Simulation summary

Within RPBE//rev-vdW-DF2, the TaN(10-11) surface reaction Ta(NH)Br<sub>3</sub>* → Ta(NH)Br<sub>2</sub>* + Br* (ε phase, N-terminated slab) (remark: this method puts whole depositions too far uphill) is found to have a reaction energy for separately adsorbed reactants and products of -1.34 eV. The reaction CH3* + H* → CH2* + H2(g) (elimination from an adsorbed fragment; the group's H leaves with the other site's H) at two neighbouring top atoms (Ga-CH3 and Ga-H) on otherwise H-terminated GaN(0001) (θ_H = 0.75 ML, cell area 1.05 nm²) was studied in HSE06-D3(BJ)//r2SCAN+rVV10 (remark: not checked against measurements), where its barrier height equals 2.46 eV and its activation energy of the reverse reaction starting from the adsorbed products equals 0.56 eV. Within RPBE//rev-vdW-DF2, the decomposition of surface-bound CH<sub>3</sub>CH<sub>2</sub>CH<sub>2</sub> to surface-bound CH<sub>3</sub>CHCH<sub>2</sub> and hydrogen adatom on Co(0001) is found to have an activation barrier relative to the adsorbed reactant of 0.25 eV. A fluorine-for-phosphorus substitution in cubic GaP was studied in r²SCAN, where its Bader charge on F for defect charge state q = +2 equals -0.80 e and its Bader charge on F for defect charge state q = 0 equals -0.83 e. the dissociation of an isolated TaClBr molecule into TaCl and Br⁻ upon capture of a free electron was studied in r2SCAN-D4//ωB97X-D3(BJ) (remark: not checked against measurements; includes a large, rough spin-orbit shift; a ground state's spin is unsure), where its minimum energy thermochemically required for the reaction at 0 K equals 1.47 eV. Within scalar-relativistic r2SCAN, the H + Pb system (two neutral atoms in free space) (pair energy minus the sum of the isolated-atom energies, lowest state found) (remark: not checked against measurements; lacks spin-orbit coupling, which matters here) is found to have an interaction energy ΔE<sub>int</sub> at 0.45 Å of 199.4 eV, an interaction energy ΔE<sub>int</sub> at 0.5 Å of 146.9 eV, an interaction energy ΔE<sub>int</sub> at 0.6 Å of 83.49 eV, an interaction energy ΔE<sub>int</sub> at 0.7 Å of 49.76 eV, an interaction energy ΔE<sub>int</sub> at 0.8 Å of 30.53 eV and an interaction energy ΔE<sub>int</sub> at 0.9 Å of 18.83 eV. a freestanding HfO<sub>2</sub> membrane with (101) faces and 5 cation layers, derived from the tetragonal P42/nmc polymorph (top and bottom surfaces each with 4 O swapped for as many NH per 45 Å², Miller indices of the 3.6 × 3.6 × 5.2 Å cell) was studied in r2SCAN+rVV10 (remark: the same calculation in HSE06 missed its lab check; it may have no barrier to the lower form; sensitive to the arrangement of H; only metastable; the k-mesh can miss a band edge), where its IP (bulk VBM, average of both sides) equals 6.04 eV. A hafnium-for-silicon substitution next to an oxygen interstitial defect in beta-Si<sub>3</sub>N<sub>4</sub> (q = -2, point group C1, approximately Cs) was studied in PBEsol at r2SCAN's lattice, where its length of the defect's O-Si bond equals 1.651 Å. The recoil ejection of H from the surface of Si(100)-(2×1), with one NH2 and one H on each dimer, and every NH2 on the same side of the row (outermost H atom with 1 H-N bond to the surface, recoil along the outward surface normal, 1.18 nm² cell, 0 K) was studied in r2SCAN molecular dynamics (remark: not checked against measurements), where its outward kinetic energy of escaped hydrogen (estimated, 5.447 eV recoil) equals 0.28 eV and its outward kinetic energy of escaped hydrogen (estimated, 6.814 eV recoil) equals 1.73 eV. Within r2SCAN+rVV10, a top La atom (originally bonded to 9 F) carrying 1 PMe3 on LaF<sub>3</sub>(0001) surface (1.33 nm² surface cell) is found to have a Bader charge q of the lanthanum atom of 2.34 e, a total Bader charge on the ligands of 0.11 e, an outward relaxation of the La atom of 0.06 Å, a shortest La–surface bond length of 2.41 Å and a residual coordination number of the La atom to the surface of 9. The step along [010] on the (100) surface of TiN in Fm-3m (unreconstructed, one layer high, from the vicinal (501) surface with terraces 10.5 Å wide) was studied in LDA on rescaled PBEsol geometries (remark: the same calculation in r2SCAN+rVV10 missed its lab check), where its step formation energy E<sub>step</sub> per unit cell along the step equals 1100 meV and its step energy per unit length equals 263.0 meV/Å. Within LAK on r2SCAN geometries, a Zn atom (neighbours O at 1.88, 1.94 and 2.04 Å; H at 1.68 Å; nearest metal Zn at 2.76 Å; 1.68 Å from the defect) at an O vacancy holding one H (charge 0; as H on metal; the missing O was bonded to 2 Ga and 1 Zn; nearest metals Ga at 1.6 Å, Ga at 2.0 Å, Zn at 2.2 Å, Ga at 3.3 Å and Ga at 3.5 Å) in amorphous ternary oxide containing gallium and zinc in a mole ratio of 1 to 1 (remark: a learned potential made the glass; it may ionize in a larger cell; this form is never the stable one in HSE06) is found to have an integrated s spin density within the atom's PAW sphere of 0.013 electrons, a p-projected spin density integrated over the atomic PAW sphere of 0.018 electrons and a d spin density integrated over the atom's PAW sphere of 0.006 electrons. Within RPBE ΔSCF on r2SCAN+rVV10 geometries, a Cl atom (bonded to 3 Cu of the surface; one of 2 alike) of reacted GeCl2 (split into Ge (on Cu) and 2 × Cl (on Cu)) on bare Cu(111) (coverage 1.14 per nm²) (remark: its lab check passed, but had no case like this; other products may be lower) is found to have a Cl 2p3/2 BE (vs. E<sub>F</sub>, one-point calibration to experiment) of 198.36 eV. the gas-phase reaction IrCp(CO)(PF3) → IrCp(CO) + PF3 was studied in a collision-limit estimate on ωB97M-V//PBE0-D3(BJ) (remark: not checked against measurements; a ground state's spin is unsure), where its log10 of the upper limit to the high-pressure-limit rate constant (s⁻¹) at 200 °C equals -11.4, its log10 of the upper limit to the high-pressure-limit rate constant (s⁻¹) at 300 °C equals -6.0 and its log10 of the upper limit to the high-pressure-limit rate constant (s⁻¹) at 400 °C equals -2.2. Within r²SCAN, an ordered alloy with C on 1 of 8 N sites in AlN in P63mc (wurtzite structure, neutral Al8N7C cell of symmetry Cm, in shear on (10-10) along [-12-10], other stresses relaxed) (remark: not checked against measurements; the cell distorts with no load, and only one orientation of that was followed; earlier instabilities weren't tested) is found to have an ideal shear strength (first maximum of the true stress) of 17.2 GPa, a shear strain (engineering) at peak stress of 21 % and a relative change in ideal shear strength τ<sub>max</sub> vs. the pure host of -13.5 %. Within rev-vdW-DF2, CCH<sub>2</sub>OH on the (0001) surface of ruthenium is found to have a shortest C–Ru bond length between adsorbate and surface of 1.99 Å, a shortest O–Ru bond length between adsorbate and surface of 2.39 Å, a C–C bond length in the adsorbate of 1.50 Å, an adsorbate C–H bond length of 1.10 Å, an adsorbate C–O bond length of 1.47 Å and an adsorbate O–H bond length of 0.98 Å. gaseous AlFCl2 was studied in RPBE//r2SCAN+rVV10 (remark: only r2SCAN+rVV10 has a lab check's verdict), where its energy of dimerization per dimer, negative for a bound dimer equals -1.43 eV. Within rev-vdW-DF2, Ir–ring bond cleavage in adsorbed Ir(cyclo[C(CHCH<sub>3</sub>)CHCHCHCH]) on Ir(111), giving Ir* and cyclo[C(CHCH<sub>3</sub>)CHCHCHCH]* (remark: this method puts whole depositions too far uphill) is found to have a reaction energy for separately adsorbed reactants and products of -0.03 eV. P21/c HfO<sub>2</sub> with 6.25% of the cations replaced by Al and 6.25% by Nb (0% biaxial strain relative to the polar phase's (001) plane, lowest-energy orientation for this phase, one Hf<sub>28</sub>Al<sub>2</sub>Nb<sub>2</sub>O<sub>64</sub> SQS cell) was studied in LDA (remark: not checked against measurements), where its short lattice constant of the pseudocubic cell equals 4.941 Å, its length of the middle pseudocubic axis equals 5.179 Å and its longest cell edge in the pseudocubic setting equals 5.182 Å. Within PBEsol, a single Ru adatom on Mo(110) covered by one pseudomorphic Ta layer (remark: the same calculation in r2SCAN+rVV10 missed its lab check on metal adatoms; the added element's arrangement is assumed) is found to have an adatom adsorption energy, E<sub>ads</sub> = E(slab+atom) − E(slab) − E(atom) of -7.450 eV. A palladium-for-gallium substitution in monoclinic Ga<sub>2</sub>O<sub>3</sub> (lowest-energy configuration for each charge state) was studied in HSE06 (remark: the supercell may bias an open shell's anisotropy; not checked against measurements), where its hydrostatic strain-induced shift in formation energy for charge state q = 0 at ΔV/V = -1.5% equals 73 meV, its hydrostatic strain-induced shift in formation energy for charge state q = 0 at ΔV/V = +1.5% equals -71 meV, its change in defect formation energy at -2% biaxial strain in the (001) plane for charge state 0 equals 141 meV, its change in defect formation energy at +2% biaxial strain in the (001) plane for charge state 0 equals -151 meV, its formation energy relative to the unstrained crystal at -1% strain under [100] uniaxial stress, defect charge 0 equals -7 meV and its formation energy relative to the unstrained crystal at +1% strain under [100] uniaxial stress, defect charge 0 equals 6 meV. Mo(CO)6 adsorbed on a full inhibitor layer of trichloro(propyl)silane (bound by Si(nPr)Cl3 → SiC3H7* + 3 Cl*; 1.3 per nm²), less one molecule per cell, on clean tungsten (110) surface (1.48 nm² supercell) was studied in r2SCAN+rVV10 (remark: not checked against measurements; the adsorbed molecule has taken so much charge that it has all but reacted), where its energy of molecular adsorption, with negative values meaning bound equals -5.52 eV. Within HSE06 + Boltzmann transport with a constant mean free path, Li2Ta3N5 in C2/m (r2SCAN structure, axes b < c < a) (remark: the same calculation in r2SCAN missed its lab check; so anisotropic that a polycrystal's value can lie far from the mean) is found to have an effective carrier density derived from the magnitude of the averaged Hall coefficient at 295 K of 1.20 ×10²² cm⁻³ and a Hall-effect mobility at 295 K per nm of carrier mean free path of 2.26 cm²/Vs. gaseous Zr(NH2)2 (name: diamidozirconium) was studied in binary-encounter-Bethe (BEB) theory on Hartree-Fock orbitals with an ωB97M-V threshold (remark: not checked against measurements; its ionization threshold is unsure; Hartree-Fock's electronic state may differ from DFT's; a ground state's spin is unsure; spin-contaminated), where its total electron-impact ionization cross section at the peak equals 10.9 Å² and its electron energy at the peak of the ionisation cross section equals 65 eV. Within r2SCAN-D4//ωB97X-D3(BJ), the gas-phase dissociative ionization e⁻ + AlMe(iBu) → Al(iBu) + CH3⁺ + 2 e⁻ (remark: not checked against measurements) is found to have a minimum energy thermochemically required for the reaction at 0 K of 12.23 eV. the gas-phase dissociation HfCpCl → HfCp + Cl was studied in ωB97M-V//ωB97X-D3(BJ) (remark: not checked against measurements; a ground state's spin is unsure; spin-contaminated), where its bond dissociation energy at 0 K equals 5.50 eV. Within ωB97X-D3(BJ), gaseous RuCpEt⁻ (doublet, anion of: (cyclopentadienyl)(ethyl)ruthenium) is found to have a Hirshfeld charge of the ruthenium atom of 0.10 e, a cyclopentadienyl Hirshfeld charge q(Cp) of -0.68 e, an ethyl ligand charge (Hirshfeld) of -0.42 e, a Hirshfeld ρ<sub>s</sub>(Ru) of 0.79, a Cp spin population (Hirshfeld) of 0.12 and an ethyl group Hirshfeld spin population of 0.09. The mean line of the regular O atoms inside the amorphous SiO2 in a stack of amorphous SiO<sub>2</sub> film on amorphous InGaZnO<sub>4</sub> was studied in PBEsol on HSE06 geometries (remark: one small model of the interface), where its atom-to-atom standard deviation σ of the O 1s chemical shift (initial state) equals 0.22 eV. Within r2SCAN + T-matrix and Boltzmann transport, a tantalum-for-boron substitution in c-BN (charge state +2, free-carrier scattering neglected, defect concentration 1 × 10²⁰ cm⁻³, T = 300 K, RTA) (remark: this method missed its lab check on dopants that give free carriers; the defect's scattering is probably a little low) is found to have a vibrational frequency below which modes carry 50% of the phonon heat flux of 13 THz and a phonon MFP Λ at κ<sub>cum</sub>/κ<sub>L</sub> = 50% of 65 nm. A surface Y atom (bonded to 6 O; 1.6 Å below the surface's top heavy atom; one of 13 alike) of (111) facet of Y<sub>2</sub>O<sub>3</sub> in the bixbyite structure, hydroxylated to 3.1 bridging OH per nm² was studied in r2SCAN+rVV10, where its smallest bonded Y–O distance equals 2.23 Å and its longest Y–O bond equals 2.80 Å. Within PBE0-D3(BJ)//ωB97X-D3(BJ), the gas-phase ion-pair formation e⁻ + Si(OH)3(OEt) → Si(OH)2(OEt)⁺ + OH⁻ + e⁻ (remark: not checked against measurements) is found to have a minimum energy thermochemically required for the reaction at 0 K of 10.50 eV. Within r²SCAN, wurtzite GaN containing 8.33 at.% scandium relative to total cations ((0001) thin film, in-plane biaxial strain -2%, one Ga<sub>44</sub>Sc<sub>4</sub>N<sub>48</sub> quasirandom supercell, homogeneous ferroelectric switching along the path through the planar h-BN-like configuration) (remark: the same calculation in r2SCAN+rVV10 missed its lab check; real films switch at far lower fields) is found to have an intrinsic coercive field from the maximum slope of the switching path, forward of 49.4 MV/cm and a backward intrinsic coercive field (maximum-slope estimate from the switching path) of 49.4 MV/cm.